{"compound": "TaTi3C4", "space_group": "P-43m", "method": "r2SCAN+SOC", "calculated band gap [eV]": 0.00}